Simulation summary

Q: What does r²SCAN+rVV10 give for a (041)-oriented surface of Y3Cu2Ga (space group Cmcm)?
A: The surface energy σ is 1.3 J m⁻².

Task: estimate the r²SCAN+rVV10 result for a (11-1)-oriented surface of Na3BN2 (space group P2_1/c).
Answer: surface energy σ 0.7 J m⁻²

Q: What does PBEsol give for a (0001)-oriented surface of La6Ir2Cu (space group P-31m)?
A: The surface energy σ is 0.6 J m⁻².

Task: estimate the r2SCAN result for a (011)-oriented surface of Na2ZnF4 (space group Pbam).
Answer: surface energy σ 0.6 J m⁻²

Task: estimate the r2SCAN result for a (210)-oriented surface of Mg3GaN (space group Pm-3m).
Answer: surface energy σ 1.2 J m⁻²

Task: estimate the r2SCAN result for the (201) surface of Nb6GaSn (space group Pm-3).
Answer: surface energy σ 2.0 J m⁻²

Task: estimate the r²SCAN+rVV10 result for a (021)-oriented surface of gallium(III) telluride (space group Cc).
Answer: surface energy σ 0.5 J m⁻²

Task: estimate the r2SCAN result for a (10-1)-oriented surface of YAsO3 (space group P2_1/m).
Answer: surface energy σ 0.4 J m⁻²